Computed values

formula; symmetry; case; method; remark; calculated largest E_g near the Fermi energy [eV]; calculated gap between the highest occupied and lowest unoccupied levels [eV]
CaV2O5; Pmmn, No. 59; Sc-for-vanadium substitution, 1/8 substitution; r²SCAN; doubtful: the moment doesn't fit the electron count, so bands are partly filled on this k-mesh; 1.179; 0.000
Ca2ZrO4; Pbam, No. 55; P-for-O substitution (5-fold site), 1/16 substitution; r²SCAN; -; 1.660; 0.822